PET-OMat-S (machine-learned potential) gives Si2CGe (#122) ((100) plane strained biaxially by -0.75%) an energy relative to the unstrained cell of 1.312 meV/atom and a mean in-plane stress, positive in tension of -1.853 GPa.